| Formula | Case | Functional | Remark | Result |
|---|---|---|---|---|
| reaction Cu(CH3N(CH3)CH2C(CH3)O)(dmap)* → Cu(dmap)* + CH3N(CH3)CH2C(CH3)O* on Cu(111) | dmap: 1-dimethylamino-2-propoxide | rev-vdW-DF2 | this method puts whole depositions too far uphill | reaction energy E_rxn, non-interacting separate adsorbates 0.10 eV |
| the reaction SiClI* → SiCl* + I* on Si-terminated ZrSi2(021) (axes c < a < b) | - | rev-vdW-DF2 | not checked against measurements | reaction energy E_rxn, non-interacting separate adsorbates -1.04 eV |
| surface reaction of acac ligands with adsorbed NH3 to adsorbed Hacac and NH2 on Mo(111) | Hacac: acetylacetone (enol), acac: acetylacetonate | optB88-vdW//rev-vdW-DF2 | not checked against measurements | reaction energy E_rxn, non-interacting separate adsorbates 0.40 eV |
| a-HfO2 with a surface OH coverage of 6.7 per nm² | reaction O-H* + Hf(MeCp)2Me(OMe) → O-Hf(MeCp)2(OMe)* + CH4 (Hf(MeCp)2Me(OMe) = methoxo(methyl)bis(methylcyclopentadienyl)hafnium) at a full inhibitor layer of butylphosphonic acid (bound by BuPO3H2 + OH* → PC4H10O3* + H2O; 3.3 per nm²), less one molecule per cell,, 1.19 nm² surface unit cell | ωB97M-V//r2SCAN+rVV10 | not checked against measurements; a product has no bond to the surface, and might desorb; a surface atom is drawn up, over an unknown barrier; one patch of a glass that a learned potential made | reaction energy with the products still adsorbed, referenced to the separated reactants -1.74 eV |
| Si(100)-(2×1) passivated with one F per dimer atom (two per dimer) | etch step (*Si)2(*SiF)GeF → the surface without it + GeF2(g) (GeF2 leaving, with its neighbour's F; Ge in place of the reacting Si atom), surface unit cell of 1.18 nm² | rev-vdW-DF2//r2SCAN+rVV10 | r2SCAN+rVV10 missed its lab check on desorption; for the first to leave a perfect terrace | energy of reaction with the products at infinite separation 4.06 eV; desorption energy (E_des) of the gas-phase product 0.72 eV |
| splitting of SiH3SiH* into SiH3* and SiH* on the tetragonal WSi2(112) surface with silicon as the outermost layer | - | RPBE//rev-vdW-DF2 | not checked against measurements | reaction energy E_rxn, non-interacting separate adsorbates -0.33 eV |
| bromine abstraction from adsorbed Al(CH3CH(CH2)CH3)3Br by the aluminum/scandium-terminated (111) face of Al3Sc to leave Al(CH3CH(CH2)CH3)3 and Br on the surface | - | optB88-vdW//rev-vdW-DF2 | this method puts whole depositions too far uphill | reaction energy E_rxn, non-interacting separate adsorbates -0.28 eV |
| a-SiO2 with a surface OH coverage of 4.1 per nm² | reaction O-H* + RuO4 → O-RuO3(OH)* at a full inhibitor layer of butylphosphonic acid (bound by BuPO3H2 + OH* → PC4H10O3* + H2O; 3.4 per nm²), less one molecule per cell,, 1.45 nm² surface unit cell | r2SCAN+rVV10 | not checked against measurements; one patch of a glass that a learned potential made; the slab has a lower form | reaction energy with the products still adsorbed, referenced to the separated reactants 0.62 eV |
| bare α-Al2O3(0001) | reaction HfCl3* → HfCl2* + Cl* (further dissociation; following HfCl4 → HfCl3* + Cl*; the grafted Hf is bonded to three O of the surface), 1.37 nm² cell | r2SCAN+rVV10 | not checked against measurements; the initial surface has a lower form | ΔE_rxn 1.17 eV; reaction energy to the product, at the best site found -0.53 eV |
| Re(0001) with 1.0×10¹⁴ Cl/cm² on its terrace | etch step *ReCl + *Cl → ReCl2(g) (the Re is an adatom, and takes Cl from the terrace), surface unit cell of 1.05 nm² | r2SCAN+rVV10 | not checked against measurements | E_rxn to the adsorbed product state 0.27 eV |
| surface reaction CH2CHC(O)CHCC(ads) + O(ads) → CHCHC(O)CHCC(ads) + OH(ads) on Rh(211) | - | rev-vdW-DF2 | not checked against measurements | reaction energy E_rxn, non-interacting separate adsorbates -0.01 eV |
| AlHI2* dissociation to AlHI* + I* on the RhAl(110) surface exposing both Al and Rh | - | optB88-vdW//rev-vdW-DF2 | this method puts whole depositions too far uphill; a bond is so stretched that an adsorbate may be little more than its pieces | reaction energy E_rxn, non-interacting separate adsorbates -0.43 eV |